r2SCAN+rVV10 run on RbNaGa2Cl8 (space group R-3) finished: rubidium 4p occupation number per atom = 6.0, Rb 4p-band center vs. VBM (occupied states) = -8.30 eV, gallium 4s occupation number per atom = 0.8, Ga 4s-band center vs. VBM (occupied states) = -7.36 eV, gallium 4p occupation number per atom = 1.5, chlorine 3p occupation number per atom = 5.5